Computed values

When the initial uptake of (cyclopentadienyl)tris(dimethylamido)hafnium after the inhibitor C6H6 (100 Pa; a layer with a one-molecule gap in each cell wherever it stays) on bare tungsten(110) versus amorphous SiO2, OH coverage 4.1 nm⁻² (precursor pressure of 10 Pa) is calculated with transition-state theory on r2SCAN+rVV10 (no better than guessing on published processes) (remark: this method missed its lab check on sticking probabilities; first steps on ideal surfaces, not a film's selectivity; one patch of a glass that a learned potential made; the slab has a lower form; this approach missed its lab check on selectivity; uptake on W(110) is rough), the log10 uptake rate on W(110) minus log10 uptake rate on SiO2 at 150 °C is 0.0 and the log10 uptake rate on W(110) minus log10 uptake rate on SiO2 at 350 °C is -4.0.